Calculated properties

Q: What does DFT (r2SCAN) give for the (01-11) surface plane of MgBe6N4 (P-3m1) (remark: perhaps lowered by a distortion)?
A: The surface energy is 0.5 J/m2.

Task: estimate the DFT (r2SCAN) result for the (110) surface plane of ScIn(PO4)2 (I-4m2).
Answer: surface energy 1.0 J/m2

Task: estimate the DFT (r2SCAN) result for the (110) surface plane of CaMgAl2Si2N6 (P1) (remark: may be polar).
Answer: surface energy 2.0 J/m2

Task: estimate the DFT (r2SCAN) result for the (150) surface plane of MnPtB (Cmcm).
Answer: surface energy 1.8 J/m2